First-principles data

Crystal	Space group	System	Functional	Computed smallest direct gap [eV]
monoclinic AlAuS2	P2/c, monoclinic	+2.25% uniaxial strain along [001]	DFT-PBEsol	1.348